Calculated properties

r²SCAN+U predicts that CoF3 (cobalt fluoride) (#167) (spin polarization neglected) has a mass density of 4.83 g/cc. In experiments on CoF3 (phase not stated), the density is 3.88 g/cm³ (hexagonal crystals).
DFT-r2SCAN gives CsBaP (cesium barium phosphide) (#216) a mass density of 3.98 g/cc, an energy relative to the most stable decomposition products of 179 meV per atom and a cohesion energy of 2.75 eV atom⁻¹.
DFT-r2SCAN gives Mn2TaSn intermetallic (#225) a mass density of 10.47 g/cc, a cohesion energy of 4.47 eV atom⁻¹ and an electronic DOS g(EF) of 0.346 per eV per atom.
DFT-r2SCAN gives Be9Al2P8 (beryllium aluminum phosphide) (#81) a mass density of 2.28 g/cc, an energy relative to the most stable decomposition products of 30 meV per atom and a cohesion energy of 3.99 eV atom⁻¹.
r²SCAN+rVV10 predicts that cubic Na3PSe4 has a mass density of 3.64 g/cc and a cohesion energy of 3.12 eV atom⁻¹.
DFT-r2SCAN predicts that HgRh2O4 (Fd-3m) has a mass density of 8.97 g/cc, an energy relative to the most stable decomposition products of 35 meV per atom and a cohesion energy of 4.03 eV atom⁻¹.
DFT-r2SCAN predicts that NaRuO2 (sodium ruthenium oxide) (#227) has a mass density of 6.09 g/cc, an energy relative to the most stable decomposition products of 78 meV per atom, a cohesion energy of 4.56 eV atom⁻¹ and an electronic DOS g(EF) of 0.32 per eV per atom.
DFT-r2SCAN gives Rb2PH2 (Cm) a mass density of 2.54 g/cc and a cohesion energy of 2.26 eV atom⁻¹.
DFT-r2SCAN predicts that BaAuPb intermetallic (#194) has a mass density of 9.10 g/cc, a cohesion energy of 3.45 eV atom⁻¹ and an electronic DOS g(EF) of 0.46 per eV per atom.
r²SCAN+U+rVV10 predicts that alpha-CrF4 (#136) has a mass density of 3.57 g/cc and an energy relative to the most stable decomposition products of 10 meV per atom. As measured, CrF4 (amorphous) has a density of 2.89 g/cm³.
DFT-r2SCAN predicts that CaTiN2 (calcium titanium nitride) (#59) has a mass density of 3.61 g/cc, an energy relative to the most stable decomposition products of -93 meV per atom and a cohesion energy of 5.73 eV atom⁻¹.
DFT-PBE gives orthorhombic CsPbBr3 (#62) a mass density of 4.59 g/cc, an energy relative to the most stable decomposition products of -19 meV per atom and a cohesion energy of 2.89 eV atom⁻¹. In experiments on it, the density is 4.87 g/cm³ (orthorhombic, 300 K).
r²SCAN+U gives Mn2VWO6 (manganese vanadium tungsten oxide) (#1) a mass density of 6.46 g/cc and an energy relative to the most stable decomposition products of 55 meV per atom.
r²SCAN+rVV10 gives Ra2PdUO6 (radium palladium uranium oxide) (#87) a mass density of 9.17 g/cc, an energy relative to the most stable decomposition products of 2 meV per atom and a cohesion energy of 5.86 eV atom⁻¹.
DFT-PBE gives MgZrRu2 intermetallic (#225) a mass density of 8.10 g/cc, an energy relative to the most stable decomposition products of 93 meV per atom, a cohesion energy of 5.59 eV atom⁻¹ and an electronic DOS g(EF) of 0.99 per eV per atom.
DFT-PBE predicts that LiSr2RuO6 (I4/m) has a mass density of 5.13 g/cc, an energy relative to the most stable decomposition products of -39 meV per atom, a cohesion energy of 4.93 eV atom⁻¹ and an electronic DOS g(EF) of 0.49 per eV per atom.